Calculated properties

Mn5O8 [R-3]
functional: HSE06
formation energy: -1.80 eV/atom

α-B6O
functional: PBEsol
formation energy: -0.72 eV/atom

Cl7 Fe1 Se1 [P1]
functional: r2SCAN+U+rVV10
formation energy: -0.69 eV/atom

B1 Fe1 Ga1 [Cmcm]
functional: r2SCAN
formation energy: -0.13 eV/atom

Al1 In1 S1 Se2 [Pnma]
functional: r2SCAN+rVV10
formation energy: -0.89 eV/atom

Cu2 O5 Sn1 [C2/c]
functional: r2SCAN
formation energy: -0.99 eV/atom

As1 Br1 Hg3 Se4 [P63mc]
functional: r2SCAN+rVV10
formation energy: -0.30 eV/atom

Al1 Sb3 Zn3 [P2/m]
functional: r2SCAN+rVV10
formation energy: -0.01 eV/atom

wurtzite LiBr
functional: r2SCAN+rVV10
formation energy: -1.72 eV/atom
expt.: LiBr (cubic, Fm-3m): formation enthalpy = -350 kJ/mol

La3 Sb1 Si3 [P-1]
functional: r2SCAN
formation energy: -0.92 eV/atom

Al2 La1 [P6/mmm]
functional: r2SCAN
formation energy: -0.51 eV/atom
expt.: Al2 La1 (Fd-3m): formation enthalpy = -36 kcal/mol (298 K)

Be4 N2 Se1 [Fd-3m]
functional: r2SCAN
formation energy: -1.00 eV/atom